Simulation summary

At the r2SCAN+rVV10 level, the etch step (*N)2(*NH)Si(OCH3) + HCl(g) → (*N)2(*NH)SiCl + CH3OH(g) (HCl replacing OCH3) on β-Si3N4(0001) with NH2 and NH coverages of 6.0 and 6.0 nm⁻² (supercell cross-section 1.50 nm²) shows a zero-point correction to the reaction energy (from the separated reactants to the separated products) of 0.08 eV. According to DFT-r2SCAN, heavily Zn-doped GaAlAs2 (P-4m2) with 6.25% substitution on the Ga sublattice (6.8×10²⁰ cm⁻³) (ordered alloy, periodically repeated neutral dopants, lattice constants fixed at the undoped r2SCAN values, no SOC) (remark: not checked against measurements) has a dopant scattering potential for holes (rms matrix element times cell volume, between states 0.55 Å⁻¹ apart and 0.21 eV from the band edge) of 8 eV Å³.